When Se substituting for Cu in Cu2CdSiS4 [Pmn21] (1 in 8) is calculated with DFT (r2SCAN), the substitution energy is 2.51 eV.
When the Zr5Mo(110) surface [P4/mmm, no. 123] (t_film = 4.7 Å) is calculated with hybrid DFT (HSE06), the calculated band gap is 0.00 eV.
When Ag2CdSiS2Se2 [P1, no. 1] is calculated with vdW-DF2, the calculated band gap is 0.76 eV.
We ran DFT (r2SCAN) on As_Bi (site 3 of 3) in Y4SbBi3 [P2/c, no. 13] (1 of 12 replaced) and found that its substitution energy is -1.08 eV.